SrAs4 (space group P41212) was studied in r²SCAN + SOC, where its valence-band spin-splitting energy equals 53 meV and its magnitude of the conduction-band spin splitting equals 6 meV.
Within r²SCAN + SOC, monoclinic SbBrO2F6 (space group No. 13) is found to have a valence-band spin-splitting energy of 0.00 meV, a spin-splitting parameter α of the valence band of 0.00 eV Å, a magnitude of the conduction-band spin splitting of 0.00 meV and a spin-splitting parameter α of the conduction band of 0.00 eV Å.